SnSSe/ZrSe2 van der Waals bilayer in AbC AbC stacking, upper SnSSe layer with S facing ZrSe2, Se facing vacuum and Sn in between, stacking sequence read from the bottom up, capital letters denote anions, lattice-matched by strain | optB86b-vdW (remark: not checked against measurements; sensitive to the choice of valence shells) | interlayer spacing d (between the facing atomic planes) 2.884 Å
decomposition of WOF4* to WF4* + O* over silicon-terminated tetragonal WSi2(112) with preadsorbed chlorine (6.4 atoms/nm²), lateral cell area: 1.24 nm² | harmonic transition-state theory on rev-vdW-DF2 (remark: this method missed its lab check on clean surfaces' barriers; the surface itself rearranges; the layer has a lower arrangement that the search missed; the saddle has no imaginary mode on a rigid slab; may include a further rebuilding of the surface; may be too fast, as any rise to the separated fragments isn't counted) | log10 of the forward rate coefficient in s⁻¹ at 200 °C -7.9 | log10 of the forward rate coefficient in s⁻¹ at 300 °C -4.5 | log10 of the forward rate coefficient in s⁻¹ at 400 °C -2.2